DFT results

Within rMS-RPBEl, HfTiGe (P4/nmm) (remark: doubtful: it includes the strain energy of another functional's geometry) is found to have a formation energy per atom of -0.7 eV/atom.